crystal & space group & case & functional & remark & result & experimental value \\
\hline
LuRe$_{2}$FeO$_{8}$ & P2/c & - & PBE+U & - & maximum spin magnetic moment on a single atom 3.730 Bohr magnetons & - \\
Ti$_{7}$Cu$_{3}$Al$_{4}$ & P4mm & biaxially strained by -2% in the (001) plane & GGA-PBE & doubtful & maximum spin magnetic moment on a single atom 0.169 Bohr magnetons & - \\
Na$_{5}$CoSO$_{2}$ & P4/mmm & - & GGA-PBE & - & maximum spin magnetic moment on a single atom 1.756 Bohr magnetons & - \\
Cs$_{2}$MoCdF$_{6}$ & Fm-3m & - & r²SCAN & - & maximum spin magnetic moment on a single atom 1.766 Bohr magnetons & - \\
Mg4YMn & Cmcm & - & GGA-PBE & - & maximum spin magnetic moment on a single atom 3.500 Bohr magnetons & - \\
V$_{2}$GeO$_{4}$F$_{2}$ & Pnma & biaxially strained by -1% in the (100) plane & r²SCAN & - & maximum spin magnetic moment on a single atom 1.522 Bohr magnetons; energy relative to the unstrained structure 1.234 meV per atom & - \\
Cu2CdMnCl6 & R3 & - & GGA-PBEsol & - & maximum spin magnetic moment on a single atom 4.391 Bohr magnetons & - \\
CrFeNi$_{4}$O$_{8}$ & C2/m & - & r²SCAN & - & maximum spin magnetic moment on a single atom 4.010 Bohr magnetons & - \\
Nb2VCo6Ni3 & P63mc & - & GGA-PBE & - & maximum spin magnetic moment on a single atom 1.490 Bohr magnetons & - \\
rutile VO$_{2}$ & P4$_{2}$/mnm & - & HSEsol & - & maximum spin magnetic moment on a single atom 0.843 Bohr magnetons & - \\
RbNiF$_{3}$ & Pm-3m & - & LAK & - & maximum spin magnetic moment on a single atom 1.739 Bohr magnetons & - \\
In$_{2}$SnV$_{3}$O$_{8}$ & Cc & - & r²SCAN & - & maximum spin magnetic moment on a single atom 2.500 Bohr magnetons & - \\
calcite-type FeBO$_{3}$ & R-3c & - & HSEsol & not the ground state & maximum spin magnetic moment on a single atom 4.120 Bohr magnetons & ordered moment = 4.7 μB (for Fe, 77 K) \\
EuSrTi2O6 & I-42m & - & GGA-PBEsol & - & maximum spin magnetic moment on a single atom 6.430 Bohr magnetons & - \\
Sr$_{2}$TiRuO$_{6}$ & I4/m & - & HSE & - & maximum spin magnetic moment on a single atom 1.498 Bohr magnetons & - \\
Ba$_{2}$Mn$_{2}$OSe$_{2}$F$_{2}$ & I4/mmm & collinear AFM, moments changing sign from one (101) plane to the next & GGA-PBEsol & - & maximum spin magnetic moment on a single atom 4.053 Bohr magnetons; energy relative to the FM-initialized state -223.2 meV per Mn atom & - \\